First-principles data

With RPBE//r²SCAN+rVV10, we obtain for the etch step (*Si)3Si• + BCl3(g) → (*Si)3SiCl + BCl2(g) (the dangling bond taking Cl from BCl3) on Si(111) with a single hydrogen atom chemisorbed on each first-layer silicon atom (1.15 nm² surface cell) (remark: not checked against measurements; a state is metallic, and so sensitive to the k-mesh) an E_ads of the reactant (negative if bound) of 0.33 eV.
With RPBE//r²SCAN+rVV10, we obtain for the etch step (*O)2SiF2 + H2O(g) → (*O)SiF2(OH) + *OH (H2O breaking the Si-O back bond) on amorphous SiO2 with a surface F coverage of 4.1 nm⁻² (Si site, starting coordination 2 F (1.56, 1.58 Å) + 2 O (1.60, 1.61 Å), rupture of the 1.61 Å bond, lateral cell area 1.45 nm²) (remark: not checked against measurements; one patch of a glass that a learned potential made; one site of one small amorphous model; the surface is metastable, as it has a lower form) an E_ads of the reactant (negative if bound) of 0.15 eV, an energy of reaction (infinitely separated reactants to product) of 0.28 eV and a net energy change from non-interacting reactants to product at the preferred site among those tested of -0.12 eV.
Calculations on the ligand transfer O* + SOCl2 → O-SOCl* + Cl*, which hands Cl to a top Mo atom (originally bonded to 6 O) on pristine α-MoO3(010) (1.29 nm² surface cell) with ωB97M-V//r²SCAN+rVV10 (remark: not checked against measurements; the slab may be too thin) yield a reactant adsorption energy before reaction (negative means binding) of -0.29 eV and a product energy with respect to the separated reactants of 1.57 eV.
Calculations on the reaction SiH3CH3(g) → SiH2CH3* + H* (dissociative adsorption) at the two atoms of one dimer (bare Si and bare Si) on clean silicon (001) 2×1 surface with one germanium atom just beneath the site (2.36 nm² surface cell) with RPBE//r²SCAN+rVV10 (remark: not checked against measurements) yield a reactant adsorption energy (negative if bound) of 0.07 eV and an E_rxn (product vs. separated reactants) of -1.67 eV.